Computed values

compound  system  theory  remark  result
clean monoclinic HfO2(-111) surface  surface Hf atom (bonded to 7 O, and to S of the adsorbate; 1.5 Å below the adsorbate-free surface's top heavy atom) beside reacted MeSH (split into CH3S (on Hf) and H (on O)), 0.76 nm⁻² coverage  PBEsol ΔSCF on r2SCAN+rVV10 geometries  its lab check passed, but had no case like this; other products may be lower; less sure for a transition metal in a compound  Hf 4f7/2 binding energy shift relative to the substrate peak 0.06 eV
clean (10-10)-oriented AlN surface  Hf atom (in C9H24HfN3; bonded to 3 N, and to 2 N of the surface) of reacted Hf(NEtMe)4 (split into C9H24HfN3 (on Al and N) and C3H8N (on Al)), 0.59 nm⁻² coverage  r2SCAN ΔSCF on r2SCAN+rVV10 geometries  not checked against measurements; other products may be lower; less sure for a transition metal in a compound  Hf 4f7/2 core-level shift (CLS) referenced to Hf coordinated by 4 N in the free Hf(NEtMe)4 molecule 1.15 eV; initial-state component of the Hf 4f7/2 CLS relative to Hf bonded to 4 N in gaseous TEMAH 2.40 eV; hafnium 4f7/2 core-level shift, final-state component, relative to Hf bonded to 4 N in gaseous TEMAH -1.25 eV